Calculated properties

* rhombohedral Cl8 Co2 Cs1 Pd1 (No. 148): r2SCAN+U+rVV10 m* of holes parallel to the (001) plane 2.9 m_e, effective mass of holes in the c direction 3.0 m_e
* orthorhombic Cu1 Ir1 La2 Mg4 (No. 38): r2SCAN C44 21.0 GPa, C55 34.3 GPa, C66 51.4 GPa